Within HSE06 ΔSCF on r2SCAN+rVV10 geometries, a C atom (in a molecule with no bond to the surface; bonded to 3 H and C; one of 3 alike) of intact adsorbed (3-aminopropyl)triethoxysilane on SiO2(101) (α-cristobalite, single SiOH: 4.9 nm⁻²) (coverage 0.61 per nm²) (remark: not checked against measurements) is found to have a core-level C 1s binding-energy shift (relative to C bonded to 3 H and C in gaseous APTES) of -0.07 eV.